HfTiMoC₃ (space group P3̄m1, #164); r²SCAN; calculated density: 9.13 g/cm3; decomposition energy ΔE_d (compound minus competing phases): 31 meV per atom; E_coh: 7.34 eV/atom; Fermi-level density of states: 0.03 per eV per atom
Ca2InO(OH)3 (space group R3m); r²SCAN; calculated density: 3.28 g/cm3; decomposition energy ΔE_d (compound minus competing phases): 64 meV per atom; E_coh: 4.42 eV/atom